Calculated properties

SOGGA run on YNi2Ge (yttrium nickel germanide) [P63/mmc], (10-10) surface plane, slab thickness = 10.5 Å finished: D(E) averaged from about 0.2 eV below to about 0.2 eV above E_F = 0.711 states/eV per atom
rev-vdW-DF2 run on MgPt8 [I4/mmm], (110) surface, 5.9 Å film finished: D(E) averaged from about 0.2 eV below to about 0.2 eV above E_F = 1.359 states/eV per atom
DFT (PBEsol) run on VRu2Zn intermetallic [Fm-3m], (110) surface plane, slab thickness = 8.4 Å finished: D(E) averaged from about 0.2 eV below to about 0.2 eV above E_F = 0.810 states/eV per atom
MS-PBEl run on LaRhCuZn intermetallic [R3m], (11-20) surface plane, slab thickness = 8.5 Å finished: D(E) averaged from about 0.2 eV below to about 0.2 eV above E_F = 0.586 states/eV per atom
DFT (LDA) run on NiAgZn4 intermetallic, slab model of the (100) surface, thickness ≈ 13 Å, indexed as {001} in the underlying tetragonal cell finished: D(E) averaged from about 0.2 eV below to about 0.2 eV above E_F = 0.310 states/eV per atom
hybrid DFT (HSE06) run on Sr2PdIn2 intermetallic, slab model of the (001) surface, slab thickness of about 11 Å, indexed in the ordered cell, In atoms nearest the surface replaced with Ga finished: D(E) averaged from about 0.2 eV below to about 0.2 eV above E_F = 0.536 states/eV per atom
DFT (PBEsol) run on HfZrMoZn intermetallic [F-43m], (110) surface plane, slab thickness = 9.3 Å finished: D(E) averaged from about 0.2 eV below to about 0.2 eV above E_F = 0.883 states/eV per atom
DFT (r2SCAN) run on MnRhPtAl intermetallic [F-43m] finished: D(E) averaged from about 0.2 eV below to about 0.2 eV above E_F = 0.274 states/eV per atom, mean Fermi velocity ⟨v_F⟩ = 6.835 10⁵ m/s, degree of spin polarisation around E_F = 41.73 %, highest spin magnetic moment among all atomic sites = 3.969 Bohr magnetons
v2-sregTM run on UMn4P2 [P42/mnm], (100) surface, 10.4 Å film (remark: doubtful) finished: D(E) averaged from about 0.2 eV below to about 0.2 eV above E_F = 1.464 states/eV per atom
DFT (PBEsol) run on Sc2Pd2Sn intermetallic [R-3m], (0001) surface plane, slab thickness = 4.9 Å finished: D(E) averaged from about 0.2 eV below to about 0.2 eV above E_F = 0.895 states/eV per atom
DFT (r2SCAN) run on Y3Sc2 intermetallic [C2/c], (001) surface plane, slab thickness = 8.3 Å finished: D(E) averaged from about 0.2 eV below to about 0.2 eV above E_F = 1.917 states/eV per atom
r2SCAN+rVV10 run on Nb2MnSi2 (niobium manganese silicide) [P4/mbm], (100) surface plane, slab thickness = 12.6 Å (remark: not the ground state) finished: D(E) averaged from about 0.2 eV below to about 0.2 eV above E_F = 0.536 states/eV per atom, degree of spin polarisation around E_F = 11.70 %, highest spin magnetic moment among all atomic sites = 3.874 Bohr magnetons
DFT (PBEsol) run on CaCo2SiP [I4mm], (100) surface, 7.6 Å film finished: D(E) averaged from about 0.2 eV below to about 0.2 eV above E_F = 0.789 states/eV per atom
hybrid DFT (HSE06) run on Ti5In intermetallic [Amm2] finished: D(E) averaged from about 0.2 eV below to about 0.2 eV above E_F = 0.670 states/eV per atom
DFT (PBEsol) run on ScNbC2 (scandium niobium carbide) [P63/mmc], (11-20) surface plane, slab thickness = 8.0 Å finished: D(E) averaged from about 0.2 eV below to about 0.2 eV above E_F = 0.546 states/eV per atom
DFT (PBEsol) run on Fe2RhAu [I4/mmm], (100) surface, 5.7 Å film finished: D(E) averaged from about 0.2 eV below to about 0.2 eV above E_F = 0.846 states/eV per atom, degree of spin polarisation around E_F = -57.24 %, highest spin magnetic moment among all atomic sites = 3.093 Bohr magnetons
r2SCAN+rVV10 run on Sc3Ir2Co [Cmmm], (010) surface, 6.7 Å film finished: D(E) averaged from about 0.2 eV below to about 0.2 eV above E_F = 0.696 states/eV per atom, degree of spin polarisation around E_F = -25.46 %, highest spin magnetic moment among all atomic sites = 1.564 Bohr magnetons
r2SCAN+SOC run on Nb2W6Mo3 [C2/m], (110) surface, 8.8 Å film finished: D(E) averaged from about 0.2 eV below to about 0.2 eV above E_F = 0.768 states/eV per atom
DFT (PBEsol) run on HfTa2C2 (hafnium tantalum carbide) [Immm], (010) surface plane, slab thickness = 6.5 Å finished: D(E) averaged from about 0.2 eV below to about 0.2 eV above E_F = 0.463 states/eV per atom
HISS run on Y6Au5Sn [Cmmm], (010) surface, 15.2 Å film finished: D(E) averaged from about 0.2 eV below to about 0.2 eV above E_F = 0.436 states/eV per atom
HISS run on Fe2Pt2Pd5 intermetallic [C2/m], (001) surface plane, slab thickness = 7.8 Å finished: D(E) averaged from about 0.2 eV below to about 0.2 eV above E_F = 0.246 states/eV per atom, degree of spin polarisation around E_F = -20.58 %, highest spin magnetic moment among all atomic sites = 3.618 Bohr magnetons
HSE12 run on NiAg2Al5 intermetallic [R3m], (11-20) surface plane, slab thickness = 4.3 Å (remark: doubtful: the cells may differ in a second way, such as a distortion that only some of them made, so their differences needn't come from the stated change) finished: D(E) averaged from about 0.2 eV below to about 0.2 eV above E_F = 0.242 states/eV per atom
DFT (r2SCAN) run on Mn8N (manganese nitride), slab model of the (111) surface, about 8 Å thick, with iron in place of the outermost manganese finished: D(E) averaged from about 0.2 eV below to about 0.2 eV above E_F = 0.862 states/eV per atom, degree of spin polarisation around E_F = -46.92 %, highest spin magnetic moment among all atomic sites = 3.476 Bohr magnetons
DFT (r2SCAN) run on ZrTaC2 (zirconium tantalum carbide) [C2/m], (010) surface plane, slab thickness = 4.8 Å finished: D(E) averaged from about 0.2 eV below to about 0.2 eV above E_F = 0.378 states/eV per atom
hybrid DFT (HSE06) run on Pd8Zn2As (palladium zinc arsenide) [Immm], (001) surface plane, slab thickness = 13.2 Å finished: D(E) averaged from about 0.2 eV below to about 0.2 eV above E_F = 0.260 states/eV per atom
DFT (PBEsol) run on Zr2NbRh [P4/mmm], (110) surface, 9.3 Å film finished: D(E) averaged from about 0.2 eV below to about 0.2 eV above E_F = 1.086 states/eV per atom
DFT (PBEsol) run on Ta4NbC5 (tantalum niobium carbide), slab model of the (001) surface, about 9 Å thick, with hafnium in place of the outermost tantalum finished: D(E) averaged from about 0.2 eV below to about 0.2 eV above E_F = 0.188 states/eV per atom
DFT (PBEsol) run on Zr4C3P [R-3m] finished: D(E) averaged from about 0.2 eV below to about 0.2 eV above E_F = 0.172 states/eV per atom, Hill shear modulus = 145.9 GPa, polycrystalline Young's modulus (Hill) = 354.2 GPa, elastic constant C11 = 389.3 GPa, elastic constant C12 = 107.1 GPa, elastic constant C13 = 123.9 GPa
DFT (r2SCAN) run on Ta4SnC2As [P-6m2], (11-20) surface, 8.1 Å film (remark: doubtful) finished: D(E) averaged from about 0.2 eV below to about 0.2 eV above E_F = 0.474 states/eV per atom
DFT (r2SCAN) run on Pt2Cu3Al2 [R3m], (11-20) surface, 4.1 Å film finished: D(E) averaged from about 0.2 eV below to about 0.2 eV above E_F = 0.634 states/eV per atom
r2SCAN+rVV10 run on TiAg2Al intermetallic [P4/mmm], (110) surface plane, slab thickness = 8.4 Å finished: D(E) averaged from about 0.2 eV below to about 0.2 eV above E_F = 0.610 states/eV per atom, degree of spin polarisation around E_F = 31.04 %, highest spin magnetic moment among all atomic sites = 1.505 Bohr magnetons
hybrid DFT (HSE06) run on CoAg2Cu intermetallic [R3m], (11-20) surface plane, slab thickness = 6.8 Å finished: D(E) averaged from about 0.2 eV below to about 0.2 eV above E_F = 0.251 states/eV per atom, degree of spin polarisation around E_F = -3.78 %, highest spin magnetic moment among all atomic sites = 2.106 Bohr magnetons